Computed values

Q: What does PBEsol give for AuBSe2 (space group I-42d)?
A: The CBM effective mass is 0.08 m_0.

Task: estimate the LDA result for Y2S2Te (space group P-3m1).
Answer: CBM effective mass 0.59 m_0

Task: estimate the HSE06 result for ScGa2BN4 (space group R3m) (constrained to the ScAl2BN4 lattice).
Answer: CBM effective mass 0.30 m_0

Task: estimate the optB88-vdW result for Ag3AuZn2O8 (space group P-1).
Answer: CBM effective mass 1.13 m_0

Task: estimate the r²SCAN+D3(BJ) result for Nb2Sn3S10 (space group C2/m) (shear strain of +4.5% between the [010] and [100] directions).
Answer: CBM effective mass 1.01 m_0

Task: estimate the PBEsol result for Cs5AuO2Se (space group P4/mmm) (remark: doubtful).
Answer: CBM effective mass 0.95 m_0

Task: estimate the LDA result for AsGaO3 (space group P4mm).
Answer: CBM effective mass 0.31 m_0

Task: estimate the LDA result for Ga4Al3PAs6 (space group R3m).
Answer: CBM effective mass 0.06 m_0

Task: estimate the PBEsol result for Li2Tl2SiS6 (space group Cc).
Answer: CBM effective mass 0.31 m_0

Task: estimate the rev-vdW-DF2 result for NbOBr2 (space group C2).
Answer: CBM effective mass 0.93 m_0

Q: What does LDA give for beta-Li3N (shear strain of +4.5% between the [11-20] and [1-100] directions)?
A: The CBM effective mass is 0.32 m_0.

Task: estimate the GLLB-SC result for MgZn5Te6 (space group P3m1).
Answer: CBM effective mass 0.12 m_0